Computed values

At the r2SCAN on HSE06 geometries level, the point defect Ir_Ga in cubic gallium arsenide (charge +1, spin 1/2, about C3v symmetry, nucleus: As with 1 Ir at 2.40 Å and 3 Ga at 2.48 Å, 2.4 Å from the atom with the most spin) (remark: sensitive to the k-mesh; rough, as it's sensitive to the k-mesh) shows an arsenic-75 quadrupolar coupling constant C_Q of -20.4 MHz.